First-principles data

DFT-HSE06 run on ZnAlAsS (11-20) surface in No. 160, thickness t = 5.9 Å finished: surface energy σ = 0.66 J m⁻²